Task: estimate the r2SCAN ΔSCF result for a metal with a share of the trapped electrons at interstitial H (charge -1; with two electrons trapped on metals) in amorphous oxide of In and Zn in the atomic ratio 1:2 (remark: not checked against measurements; a learned potential made the glass; most sites may ionize in a larger cell; most sites include a lasting rearrangement of the glass; most sites are probably less stable than at charge +1).
Answer: 1σ scatter in ΔE_B(In 3d) over 32 sites where the atom is In 0.25 eV and 1σ scatter in ΔE_B(Zn 2p) over 16 sites where the atom is Zn 0.33 eV

Task: estimate the LAK ΔSCF on r2SCAN geometries result for the nearest metal to an H on metal at interstitial H (charge -1) in amorphous oxide with a metal composition of In:Ga:Zn = 1:2:1 (remark: not checked against measurements; a learned potential made the glass; some sites include a lasting rearrangement of the glass; most sites probably have a lower form).
Answer: 1σ scatter in ΔE_B(In 3d) over 4 sites where the atom is In 0.31 eV